- BaAgSb in I4₁md: the RPA on formation and cohesion (on r2SCAN's orbitals) E_f (RPA) -0.85 eV per atom, atomisation energy per atom within the random phase approximation (RPA) 3.28 eV per atom
- HoCdMnScO6 in P-1: r2SCAN+U E_f -2.9 eV per atom
- Fe₃InN in Pm3̄m: r2SCAN average volume per atom 12 Å³ per atom
- Mg3GaN3 in Cc: r2SCAN calculated density 3.53 g/cm3, ΔE vs. competing phases 163 meV per atom, cohesion energy 3.87 eV per atom